Simulation summary

Task: estimate the transition-state theory on r²SCAN+rVV10 (no better than guessing on published processes) result for the initial uptake of MoO2Cl2 with no inhibitor on bare CoSi2(111), ending in a Si-Co-Si trilayer versus amorphous HfO2 with 6.7 OH per nm² (precursor at 10 Pa) (remark: this method missed its lab check on sticking probabilities; first steps on ideal surfaces, not a film's selectivity; one patch of a glass that a learned potential made; this approach missed its lab check on selectivity; uptake on CoSi2(111) may be too high).
Answer: log₁₀ of the uptake selectivity ratio, CoSi₂(111) over HfO₂, at 250 °C 0.0, log₁₀ of the uptake selectivity ratio, CoSi₂(111) over HfO₂, at 400 °C 0.0 and log₁₀ of the uptake selectivity ratio, CoSi₂(111) over HfO₂, at 550 °C 0.0